Calculated properties

Q: What does PBE give for tetragonal Sc2BeSi2 [P4/mbm]?
A: The ΔH_f is -0.6 eV atom⁻¹.

Q: What does PBE give for orthorhombic LiCaP [Pnma]?
A: The computed energy band gap is 1.3 eV.